[r²SCAN] NiSi in Pnma, V on Si's site: Bader charge of V = 1.12 e, magnetic moment of V = 1.81 μB, relaxation volume = 2.4 Å³, shortest V-Ni distance = 2.35 Å, shortest V-Si distance = 2.65 Å
[r²SCAN] hexagonal TaN in #189, vanadium diffusing by the vacancy mechanism, replacing tantalum, with a tantalum-site vacancy as its partner: Bader charge of V (at the transition state) = 1.55 e, magnetic moment of V (at the transition state) = 0.4 μB, relaxation volume (at the transition state) = -4.2 Å³, shortest V-N distance (at the transition state) = 2.09 Å
[r²SCAN] tetragonal Ti₂CN in #141, vanadium substituting for titanium, alloy with ordered site occupancies: Bader charge of V = 1.61 e, magnetic moment of V = 0.83 μB, relaxation volume = -1.7 Å³, shortest V-C distance = 2.05 Å, shortest V-N distance = 2.13 Å
[r²SCAN] cubic NbC in #225, vanadium diffusing by the vacancy mechanism, replacing niobium, with a niobium-site vacancy as its partner: Bader charge of V (at the transition state) = 1.48 e, magnetic moment of V (at the transition state) = 0 μB, relaxation volume (at the transition state) = 1.4 Å³, shortest V-C distance (at the transition state) = 2.00 Å
[r2SCAN+rVV10] V single atom on free-standing 1L 1H-MoS₂ with three S column vacancies about one ring, where the adatom comes to rest: Bader charge of V = 0.73 e, Hirshfeld moment of V = 0.39 μB, net spin moment = 1 μB, shortest V-Mo distance = 2.39 Å, shortest V-S distance = 2.49 Å
[r²SCAN] orthorhombic ZrSi₂ in #63, vanadium diffusing by the vacancy mechanism, Zr-site substitution with a V_Zr partner, c < a < b setting: Bader charge of V (in the lowest state) = 0.96 e, magnetic moment of V (in the lowest state) = 0 μB, relaxation volume (in the lowest state) = -19.5 Å³, shortest V-Si distance (in the lowest state) = 2.54 Å
[r²SCAN] tetragonal CuAl₂ in #140, vanadium substituting for aluminum: Bader charge of V = 0.61 e, magnetic moment of V = 2.29 μB, relaxation volume = -1.0 Å³, shortest V-Al distance = 2.65 Å, shortest V-Cu distance = 2.68 Å